When Ni₂Y (Fd3̄m, no. 227) (compare: elements) is calculated with GGA-PBEsol, the PBEsol band gap is 0.00 eV.

We ran GGA-PBEsol on LiS₄ScZn₂ (P3m1, no. 156) (compare: mixture) and found that its PBEsol band gap is 1.46 eV.

When NaNbO₃ (sodium metaniobate) (Fd3̄m, no. 227) (compare: structure) is calculated with GGA-PBEsol, the PBEsol band gap is 2.67 eV. As measured, NaNbO3 (Pbcm) has a band gap of 3.48 eV.